Simulation summary

hydrogen-passivated Si(100)-2×1 surface with one H bonded to each dimer Si atom, reaction Si-H* + AlCl3 → Si-Cl* + AlHCl2 (ligand's swap with surface hydrogen), 1.18 nm² supercell / r²SCAN+rVV10 / change in the cell's outward dipole (at the transition state, from the surface before the step): -0.35 e Å / Hirshfeld charge of the reacting Si atom (at the transition state): 0.12 e / Hirshfeld charge of the reacting H atom (at the transition state): -0.12 e / Hirshfeld charge of the reacting Al atom (at the transition state): 0.35 e / Hirshfeld charge of the reacting Cl atom (at the transition state): -0.05 e / change in the cell's outward dipole (after the step, with any gaseous product gone, from the surface before the step): -0.13 e Å